PET-OMat-S (machine-learned potential) run on μ-Nb6Co7 (R-3m), +3% biaxial strain in the (0001) plane finished: cell volume per atom = 14.3 Å³/atom
PBE run on rhombohedral CaF3Hg (R3c) finished: cell volume per atom = 17.6 Å³/atom
PBE+U run on rhombohedral Co2O8SrTi2 (R-3) finished: cell volume per atom = 12.4 Å³/atom
PBEsol run on orthorhombic Ag7Cd (Cmmm), (010) in-plane biaxial strain of +2% finished: cell volume per atom = 17.1 Å³/atom